First-principles data

compound & space group & system & theory & remark & result \\
\hline
Ag2HgGeSe2Te2 & C2 & - & r2SCAN & - & volume 29.4 Å³ per atom \\
LiTaO3 & Cmcm & - & PBEsol & - & lattice constant a 6.589 Å; lattice constant b 7.526 Å; lattice constant c 5.635 Å \\
ilmenite-type ZnSiO3 & R-3 & Ir substituting for Si, 1 in 8 & PBEsol & - & net spin moment of the cell 1 μB; largest spin moment on one atom 0.477 μB \\
YScSb & P4/nmm & (100) surface, 8.6 Å film & MS-PBEl & - & density of states within about 0.2 eV of the Fermi level 1.144 states/eV per atom \\
GeSbTe3 & - & Pb substituting for Sb in a sheet, 1 in 8 & r2SCAN & - & substitution energy -0.14 eV \\
(100)-oriented InRh$_2$P surface & Pmmn, no. 59 & 5.3 Å thick film & PBEsol & - & work function 4.79 eV \\
(100)-oriented ZnNiPtHf surface & I-4m2, no. 119 & 7.9 Å thick film & HSEsol & doubtful: it includes the strain energy of another functional's geometry & surface energy 2.15 J/m² \\
(100)-oriented Bi$_2$In$_3$Ba$_2$ surface & C2/m, no. 12 & 17.3 Å thick film & r2SCAN & - & work function 3.43 eV \\